First-principles data

According to HSE06, Ca2PtO4 (space group Cmmm) has a maximum first-shell bond length around platinum of 2.051 Å. At the PBEsol level, CsRbPdSi2 (space group P3m1) shows a computed Eg (direct) of 0.446 eV.